{"compound": "rhombohedral Pb3WO6", "space_group": "R3", "method": "HSE06", "net magnetization [μ_B/atom]": 0.00}
{"compound": "CaBi2", "space_group": "Cmcm", "method": "r2SCAN+rVV10", "net magnetization [μ_B/atom]": 0.00}
{"compound": "trigonal SrFe4O7", "space_group": "P-31c", "method": "r2SCAN", "net magnetization [μ_B/atom]": 0.00}
{"compound": "tetragonal beryllium orthovanadate (Be3V2O8)", "space_group": "P-4", "method": "r2SCAN", "net magnetization [μ_B/atom]": 0.00}
{"compound": "monoclinic CaNi2O4", "space_group": "P21/m", "method": "r2SCAN", "net magnetization [μ_B/atom]": 0.00}
{"compound": "Ag3SbS4", "space_group": "Pmn21", "method": "r2SCAN", "net magnetization [μ_B/atom]": 0.00}
{"compound": "orthorhombic YPtCu", "space_group": "Pnma", "method": "MS2", "net magnetization [μ_B/atom]": 0.00}
{"compound": "hexagonal U4WMo", "space_group": "P6/mmm", "method": "LDA", "net magnetization [μ_B/atom]": 0.00}
{"compound": "tetragonal Hf4NbIrBi2", "space_group": "I4/mcm", "method": "r2SCAN+rVV10", "net magnetization [μ_B/atom]": 0.00}
{"compound": "ScMg3Al4B16", "space_group": "P6/mmm", "method": "r2SCAN", "net magnetization [μ_B/atom]": 0.00}
{"compound": "hexagonal La5CuBi3", "space_group": "P63/mcm", "method": "PBEsol", "net magnetization [μ_B/atom]": 0.00}
{"compound": "CsRu2P2", "space_group": "I4/mmm", "method": "r2SCAN", "net magnetization [μ_B/atom]": 0.00}
{"compound": "trigonal PaU3MoRe", "space_group": "P3m1", "method": "r2SCAN+rVV10", "net magnetization [μ_B/atom]": 0.00}
{"compound": "trigonal NaSrScBr6", "space_group": "P-31c", "method": "HSE06", "net magnetization [μ_B/atom]": 0.00}
{"compound": "hexagonal iron oxyfluoride (FeOF)", "space_group": "P-6m2", "method": "r2SCAN+U", "net magnetization [μ_B/atom]": 0.00}
{"compound": "rhombohedral Nb5C4O", "space_group": "R-3m", "method": "r2SCAN", "net magnetization [μ_B/atom]": 0.00}